N12-SX run on ScInAl (space group P-6m2), (11-20) surface, 11.6 Å film finished: electronic DOS in a window of about ±0.2 eV centered on the Fermi energy = 0.361 states/eV per atom
BEEF-vdW run on BaScAu (space group P4/nmm, tetragonal) finished: electronic DOS in a window of about ±0.2 eV centered on the Fermi energy = 1.494 states/eV per atom
MGGAC run on Sr2Pt2InSn3 (space group Cm), (010) surface, 11.1 Å film finished: electronic DOS in a window of about ±0.2 eV centered on the Fermi energy = 0.394 states/eV per atom
DFT (PBEsol) run on AgCu2 (space group I4/mmm), (110) surface, 3.8 Å film finished: electronic DOS in a window of about ±0.2 eV centered on the Fermi energy = 0.335 states/eV per atom
HISS+SOC run on HfNiGe₂(100) surface (space group P4/nmm, tetragonal), 9.5 Å thick film finished: electronic DOS in a window of about ±0.2 eV centered on the Fermi energy = 0.392 states/eV per atom
HSE06 hybrid DFT run on VCr5 (space group Cmmm), (010) surface, 6.0 Å film finished: electronic DOS in a window of about ±0.2 eV centered on the Fermi energy = 0.678 states/eV per atom
vdW-DF-C09 run on LaY₂Cu(110) surface (space group P4/mmm, tetragonal), 7.4 Å thick film finished: electronic DOS in a window of about ±0.2 eV centered on the Fermi energy = 1.493 states/eV per atom
MVS run on TaIrNiZn (space group I-4m2, tetragonal) finished: electronic DOS in a window of about ±0.2 eV centered on the Fermi energy = 0.282 states/eV per atom, mean Fermi velocity ⟨v_F⟩ = 2.517 10⁵ m/s
HSE06 hybrid DFT run on SrCuZnGe2, (100) film, about 9 Å thick (on the ordered crystal's own axes) finished: electronic DOS in a window of about ±0.2 eV centered on the Fermi energy = 0.348 states/eV per atom
HSE06 hybrid DFT run on CaMg₂Cu₄, (100) slab, slab thickness of about 8 Å, indexed in the ordered cell, Cu atoms nearest the surface replaced with Au (remark: doubtful) finished: electronic DOS in a window of about ±0.2 eV centered on the Fermi energy = 0.247 states/eV per atom
r2SCAN meta-GGA run on V₄Fe₄Ir₅(100) surface (space group I4/m, tetragonal), 9.4 Å thick film (remark: doubtful) finished: electronic DOS in a window of about ±0.2 eV centered on the Fermi energy = 0.847 states/eV per atom, spin polarization near the Fermi level = -24.83 %, maximum spin magnetic moment on a single atom = 3.011 μB
rVV10 run on manganese disulfide (MnS₂) (space group P-3m1, trigonal), two-dimensional structure, 2-layer-thick film finished: electronic DOS in a window of about ±0.2 eV centered on the Fermi energy = 0.296 states/eV per atom, spin polarization near the Fermi level = -14.99 %, maximum spin magnetic moment on a single atom = 2.855 μB, spin-orbit-induced magnetic anisotropy energy (positive for an easy axis) = -0.011 meV atom⁻¹, magnetocrystalline anisotropy constant times film thickness, K·t (positive for an easy axis) = -0.110 mJ/m², orbital part of the moment on the most strongly magnetic element = 0.001 μB